Computed values

Within r²SCAN, CoRhSi$_2$Sr [No. 119] is found to have a V/N of 17 Å³/atom.

Within r²SCAN, AgCu$_2$GaSc$_4$ [No. 166] is found to have a V/N of 18 Å³/atom.

Within SevenNet-0 (machine-learned potential), Cl$_{18}$K$_2$RbV$_3$ [No. 44] is found to have a V/N of 31 Å³/atom.

3R-indium monoselenide was studied in PET-MAD-S 1.6+D3(BJ) (machine-learned potential), where its V/N equals 29 Å³/atom.